Calculations on a neutral F interstitial in trigonal Te (P3121) (27-atom cell) with r2SCAN yield a calculated E_gap (HOMO-LUMO) of 0.000 eV.
With HSE06, we obtain for a silicon dopant on a bismuth site (Si(Bi)) in a sheet of bismuth tellurium iodide (BiTeI) (25% Si-doped, at an in-plane biaxial strain of +0.75%) a calculated E_gap (HOMO-LUMO) of 0.823 eV, a total spin magnetic moment of the cell of 1 μB and a highest spin moment of any atom of 0.212 μB.
With GFN1-xTB (tight binding), we obtain for a neutral Se-on-W antisite (site 4 of 4) in W4Se7Te (Cm) (24-atom cell) a calculated E_gap (HOMO-LUMO) of 0.000 eV.
Calculations on a chlorine dopant on a tellurium site (Cl(Te)) in rhombohedral Bi2TeI (R-3m, rhombohedral) (12.5% Cl doping) with PBE+D3(BJ) (remark: doubtful: the moment doesn't fit the electron count, so bands are partly filled on this k-mesh) yield a calculated E_gap (HOMO-LUMO) of 0.000 eV.
With HSE06@PBE, we obtain for the neutral antimony vacancy (V(Sb)) in L-antimony(III) oxide fluoride (cell size N_atoms = 24) a calculated E_gap (HOMO-LUMO) of 1.418 eV, a total spin magnetic moment of the cell of 1 μB and a highest spin moment of any atom of 0.243 μB.
Calculations on the neutral silicon vacancy (V(Si)) (site 1 of 3) in trigonal ordered Ge0.625Si0.375 (P3m1, trigonal) (cell size N_atoms = 32) with PBEsol yield a calculated E_gap (HOMO-LUMO) of 0.000 eV.
Calculations on S substituting for N (next to 1 Ga and 3 In) in InGaN2 (R3m) (25% S) with PBEsol (remark: doubtful: the moment doesn't fit the electron count, so bands are partly filled on this k-mesh) yield a calculated E_gap (HOMO-LUMO) of 0.000 eV.
With PBE, we obtain for Ga substituting for Si in alpha-cristobalite SiO2 (P41212) (25% Ga) a calculated E_gap (HOMO-LUMO) of 0.000 eV.
Calculations on a neutral interstitial copper atom (Cu(i)) in trigonal GeSi5 (P-3m1, trigonal) (cell size N_atoms = 48) with PBE (remark: doubtful: the moment doesn't fit the electron count, so bands are partly filled on this k-mesh) yield a calculated E_gap (HOMO-LUMO) of 0.000 eV.
With PBEsol, we obtain for a neutral interstitial nitrogen atom (N(i)) in monoclinic ordered CoGe0.5Si0.5 (P2_1, monoclinic) (cell size N_atoms = 32) a calculated E_gap (HOMO-LUMO) of 0.000 eV.
Calculations on a silicon dopant on a phosphorus site (Si(P)) in Na3As-type trisodium phosphide (on 1 of 6 sublattice sites) with PBEsol yield a calculated E_gap (HOMO-LUMO) of 0.000 eV.
Calculations on the neutral sulfur self-interstitial (S(i)) in trigonal ordered WSSe0.5Te0.5 (P3m1, trigonal) (cell size N_atoms = 24) with rev-vdW-DF2 (remark: doubtful: the cells may differ in a second way, such as a distortion that only some of them made, so their differences needn't come from the stated change) yield a calculated E_gap (HOMO-LUMO) of 0.000 eV.
Calculations on a vanadium dopant on a tungsten site (site 1 of 3) in tetragonal ordered W0.75Mo0.25O3 (P4, tetragonal) (on 1 of 6 sublattice sites) with PBEsol (remark: doubtful: the moment doesn't fit the electron count, so bands are partly filled on this k-mesh) yield a calculated E_gap (HOMO-LUMO) of 0.000 eV.
With LDA, we obtain for PtPdSe4 (P21/c) a calculated E_gap (HOMO-LUMO) of 0.000 eV.
Calculations on an antimony dopant on a germanium site (Sb(Ge)) in FeSi-type RuGe (on 1 of 16 sublattice sites) with LDA yield a calculated E_gap (HOMO-LUMO) of 0.000 eV.
Calculations on an antimony dopant on a tellurium site (Sb(Te)) (next to 2 Se) in monoclinic TeSe (P2, monoclinic) (16.7% Sb doping) with rVV10 yield a calculated E_gap (HOMO-LUMO) of 0.000 eV.